r2SCAN meta-GGA run on Ni₃Fe₂Ca (space group P6/mmm, #191), sodium at the calcium position, 1 in 6 finished: substitution energy E_sub = 1.5 eV
r2SCAN meta-GGA run on NiPd₆Mn (space group P4/mmm, #123), gold at the palladium position (next to 2 Mn, 2 Ni and 8 Pd), 1 in 24 (remark: doubtful: the cells may be in different spin or electronic states, so their differences needn't come from the stated change) finished: substitution energy E_sub = -0.3 eV
r²SCAN+SOC run on Ga₃La (space group P6₃/mmc, #194), silicon at the gallium position, 1 in 18 finished: substitution energy E_sub = 0.2 eV
PET-OMat-S (machine-learned potential) run on face-centered cubic Ir, yttrium at a substitutional site, 1 in 27 finished: substitution energy E_sub = -0.2 eV
optB88-vdW run on CrMo₃Nb₄ (space group P4/mmm, #123), vanadium at the niobium position (8-fold site), 1 in 16 (remark: doubtful: it includes the strain energy of another functional's geometry) finished: substitution energy E_sub = 0.2 eV
optB88-vdW run on Nb5Te4 (space group I4/m), Ta substituting for Nb (12-fold site), 1 in 15 (remark: doubtful: it includes the strain energy of another functional's geometry) finished: substitution energy E_sub = 0.2 eV
DFT (PBEsol) run on Pd₈MgCa₃ (space group R3m, #160), cadmium at the calcium position (next to 3 Ca, 1 Mg and 12 Pd), 1 in 12 finished: substitution energy E_sub = 1.4 eV
WC run on Rb2KAg3Sb2 (space group R-3m), Na substituting for K, 1 in 4 (remark: doubtful: it includes the strain energy of another functional's geometry) finished: substitution energy E_sub = 0.7 eV
rev-vdW-DF2 run on Sn₉La₂Mg (space group P4/mmm, #123), gallium at the tin position (site 3 of 4), 1 in 18 finished: substitution energy E_sub = 0.2 eV
r²SCAN+rVV10 run on VMoW₂Se₈ (space group Pmm2, #25), antimony at the tungsten position (site 2 of 2), 1 in 4 finished: substitution energy E_sub = 4.5 eV
HSE06 hybrid DFT run on Ca3Mg7Ag4 (space group C2/m), Pb substituting for Mg (site 4 of 4), 1 in 21 finished: substitution energy E_sub = -0.4 eV
r2SCAN meta-GGA run on GaAlS3 (space group R32), Se substituting for S (site 1 of 2), 1 in 24 finished: substitution energy E_sub = 0.5 eV